DFT results

Compound	Symmetry	Case	Theory	Remark	Substitution energy [eV]
L10 CuAu	#123	Co-on-Cu substitution, 1 in 16	mBEEF	doubtful: it includes the strain energy of another functional's geometry	0.23
SrPdP	P213	In substituting for Pd, 1 in 8	SCAN+rVV10	doubtful: it includes the strain energy of another functional's geometry	1.79
PdGa5	I4/mcm	Au substituting for Pd, 1 in 4	DFT (LDA)	doubtful: it includes the strain energy of another functional's geometry	1.20
tetragonal UOS	#129	P-on-S substitution, 1 in 8	DFT (r2SCAN)	-	2.38
TiNbCN	C2/m	Sn substituting for Ti (next to 5 C and 1 N), 1 in 12	DFT (r2SCAN)	-	6.68
CrSnO2	R-3m	F substituting for O, 1 in 14	DFT-PBEsol	-	0.13
cubic CdO	#225	Bi-on-Cd substitution, 1 in 16	SevenNet-0 (machine-learned potential)	-	0.45
Ge7Si	Pm	P substituting for Ge (site 7 of 7), 1 in 28	PET-OMat-S (machine-learned potential)	-	0.14
orthorhombic Co2ZrHf3	#26	Au-on-Co substitution (next to 5 Hf and 2 Zr), 1 in 8	PET-OMat-S (machine-learned potential)	-	0.02
rhombohedral Ir3Sc4	#166	Nb-on-Sc substitution (7-fold site), 1 in 16	PET-OMAD-S (machine-learned potential)	-	0.83
tetragonal GaCoFe4	#123	Zn-on-Ga substitution, 1 in 4	r2SCAN+rVV10	-	0.32
Zn3SeTe2	Pmm2	Sb substituting for Te (site 2 of 3), 1 in 8	SevenNet-0 (machine-learned potential)	-	0.96
orthorhombic ZnCd2Mg2S5	#44	Te-on-S substitution (site 5 of 5), 1 in 15	MACE-MPA-0 (machine-learned potential)	-	1.12
monoclinic SrH4O2Cl2	#15	S-on-Cl substitution, 1 in 8	HSE06+D3(BJ)	doubtful: it includes the strain energy of another functional's geometry	3.18
orthorhombic Al3As2Sb	#31	Sn-on-Al substitution (next to 4 As), 1 in 12	hybrid DFT (HSE06)	doubtful	1.92
trigonal MoNb2Se2Te4	#156	S-on-Se substitution (site 1 of 2), 1 in 8	MS-B86bl	doubtful: it includes the strain energy of another functional's geometry	-0.02
tetragonal SnSe	#87	Bi-on-Sn substitution, 1 in 12	SevenNet-0 (machine-learned potential)	-	0.29
orthorhombic Sn2Ir2Ba	#67	Ni-on-Ir substitution (4-fold site), 1 in 12	DFT (r2SCAN)	-	0.45
trigonal GaMn8Ti3	#156	Hf-on-Ti substitution (next to 12 Mn and 4 Ti), 1 in 9	hybrid DFT (HSE06)	doubtful: the cells may differ in a second way, such as a distortion that only some of them made, so their differences needn't come from the stated change	-0.20
FeSi-type RuSi	#198	vanadium-on-Ru substitution, 1 in 16	PET-OMat-S+D3(BJ) (machine-learned potential)	-	0.41
hexagonal Fe5Si3	#193	Nb-on-Fe substitution (8-fold site), 1 in 20	MACE-MPA-0 (machine-learned potential)	-	1.52
cubic In2Ca6O	#225	N-on-O substitution, 1 in 4	SevenNet-l3i5 (machine-learned potential)	-	3.26
Al5N4As	Cm	Si substituting for Al (next to 4 N), 1 in 15	WC	doubtful: it includes the strain energy of another functional's geometry	1.43
BaLaO	P4/nmm	C substituting for O, 1 in 8	hybrid DFT (HSE06)	-	5.71